First-principles data

rutile-type TiO$_{2}$–GeO$_{2}$ superlattice with (001) interfaces, 3 and 1 cation planes in turn, stress-free, space group Amm2, the ideal rutile cell's axes a ≤ b by r2SCAN+rVV10 (remark: this method missed its lab check; the cell is polar, so this may be a frozen ferroelectric's response; undoped rutile TiO2 comes out much too soft) => soft-mode frequency along the a axis 129 cm^-1, frequency of the b-polarised soft phonon 129 cm^-1, c-axis soft-mode frequency 120 cm^-1, a-axis soft-mode contribution normalized to the a-axis ionic dielectric constant 0.37, soft-mode fraction of the ionic dielectric constant along b 0.37, ratio of the soft-mode dielectric strength to the ionic permittivity along c 0.60
anatase TiO$_{2}$:C (1 C_Ti per 8 f.u.), stress-free, space group P1, the ideal anatase cell's axes a ≤ b by r2SCAN+rVV10 (remark: this method missed its lab check; the cell is polar, so this may be a frozen ferroelectric's response) => soft-mode frequency along the a axis 242 cm^-1, frequency of the b-polarised soft phonon 136 cm^-1, c-axis soft-mode frequency 284 cm^-1, a-axis soft-mode contribution normalized to the a-axis ionic dielectric constant 0.11, soft-mode fraction of the ionic dielectric constant along b 0.14, ratio of the soft-mode dielectric strength to the ionic permittivity along c 0.23
Ruddlesden-Popper Sr$_{3}$Ti$_{2}$O$_{7}$ with 1 Sr replaced by Ba per 2 formula units, stress-free, space group Cmmm, the ideal Ruddlesden-Popper cell's axes a ≤ b by r2SCAN+rVV10 (remark: this method missed its lab check) => soft-mode frequency along the a axis 96 cm^-1, frequency of the b-polarised soft phonon 96 cm^-1, c-axis soft-mode frequency 204 cm^-1, a-axis soft-mode contribution normalized to the a-axis ionic dielectric constant 0.20, soft-mode fraction of the ionic dielectric constant along b 0.20, ratio of the soft-mode dielectric strength to the ionic permittivity along c 0.25
8-formula-unit anatase TiO$_{2}$ cell containing 1 Ca_Ti and 2 F_O, lowest arrangement found, stress-free, space group P-42m, the ideal anatase cell's axes a ≤ b by LDA (remark: the same calculation in r2SCAN+rVV10 missed its lab check) => soft-mode frequency along the a axis 264 cm^-1, frequency of the b-polarised soft phonon 264 cm^-1, c-axis soft-mode frequency 259 cm^-1, a-axis soft-mode contribution normalized to the a-axis ionic dielectric constant 0.33, soft-mode fraction of the ionic dielectric constant along b 0.33, ratio of the soft-mode dielectric strength to the ionic permittivity along c 0.12